When MoTe4I (P-1) is calculated with r2SCAN, averaged at 300 K, the average hole effective mass is 0.67 m_0. When W2SBr2 (#63) is calculated with r2SCAN+rVV10, averaged at 300 K, the average hole effective mass is 0.58 m_0. When PdGeS3 (#51) is calculated with r2SCAN+rVV10, averaged at 300 K, the average hole effective mass is 0.78 m_0. We ran a calculation of effective masses (r2SCAN on HSE06's structure, without spin-orbit coupling) on rhombohedral LaAlO3 (R-3c) and found that its average hole effective mass is 1.80 m_0, its electron density-of-states effective mass is 1.32 m_0, its electron effective mass in the lightest direction is 0.84 m_0, its effective electron mass m_n* in the direction of largest mass is 0.86 m_0, its energy separation to the next conduction band at the CBM is 0.00 eV and its hole DOS mass is 5.65 m_0. When hexagonal La2O3 (P-3m1) is calculated with r2SCAN, averaged at 300 K, the average hole effective mass is 2.43 m_0. When MgZnTe2 (I-42d) is calculated with r2SCAN+rVV10, averaged at 300 K, the average hole effective mass is 0.70 m_0. We ran r2SCAN, averaged at 300 K on LuAgSe2 (#113) and found that its average hole effective mass is 0.56 m_0. We ran r2SCAN+rVV10, averaged at 300 K on IrSCl (#59) and found that its average hole effective mass is 0.18 m_0.